compound; symmetry; theory; result
ScHfCu2Ge2; P3m1, trigonal; DFT-r2SCAN; "electrons per atom (filled shells, Ge 4s) 1.4; band centre from the Fermi level (filled shells, Ge 4s) -9.71 eV; electrons per atom (filled shells, Ge 4p) 3.4; band centre from the Fermi level (filled shells, Ge 4p) -3.67 eV"
Sr2MgSn2; C2/m; DFT-r2SCAN; "electrons per atom (filled shells, Sn 5s) 1.7; band centre from the Fermi level (filled shells, Sn 5s) -7.48 eV; electrons per atom (filled shells, Sn 5p) 4.0; band centre from the Fermi level (filled shells, Sn 5p) -2.08 eV"
NaSrPS4; P21/m, monoclinic; r2SCAN+rVV10; "electrons per atom (filled shells, P 3p) 2.8; electrons per atom (filled shells, S 3p) 4.8; band centre from the valence band top (filled shells, S 3p) -2.00 eV"
Cs5BiMo4O16; C2/c, monoclinic; DFT-r2SCAN; "electrons per atom (filled shells, Mo 4d) 3.5; band centre from the valence band top (filled shells, Mo 4d) -3.41 eV; electrons per atom (filled shells, O 2p) 4.8; band centre from the valence band top (filled shells, O 2p) -1.81 eV"
BaY2Ge3O10; P21/m; DFT-r2SCAN; "electrons per atom (filled shells, Ge 4p) 1.0; band centre from the valence band top (filled shells, Ge 4p) -3.58 eV; electrons per atom (filled shells, O 2p) 5.0; band centre from the valence band top (filled shells, O 2p) -1.87 eV"
C11H14Ag2I3NS2; P-1, triclinic; r2SCAN+rVV10; "electrons per atom (filled shells, H 1s) 0.6; band centre from the valence band top (filled shells, H 1s) -5.81 eV; electrons per atom (filled shells, S 3p) 3.7; band centre from the valence band top (filled shells, S 3p) -4.41 eV; electrons per atom (filled shells, I 5p) 5.5; band centre from the valence band top (filled shells, I 5p) -1.50 eV"
La3Ag8Zn3; C2/m; DFT-r2SCAN; "electrons per atom (filled shells, Zn 3d) 10; band centre from the Fermi level (filled shells, Zn 3d) -7.47 eV"
Ca4Ir; I41/amd; DFT-r2SCAN; "electrons per atom (filled shells, Ir 5d) 8.9; band centre from the Fermi level (filled shells, Ir 5d) -2.07 eV"